Computed values

Within TASK, V_O + S near the interface of amorphous Al2O3 on beta-Ga2O3(-201) (d_int = 1.1 Å (in a-Al2O3, from interface #1)) (remark: one site in one model; a metastable level in HSE06; the passivant doesn't stay bonded at the defect; includes a wider rearrangement of the stack; its depth differs with its charge; the same calculation in HSE06 missed its lab check) is found to have an ε(+6/+5) above the β-Ga2O3 valence band maximum of 1.14 eV.